DFT results

Crystal	Space group	Case	Method	Density of states within about 0.2 eV of the Fermi energy [states/eV per atom]
NiGe(010) surface	Pmmn	slab thickness = 10.1 Å	DFT (PBEsol)	0.412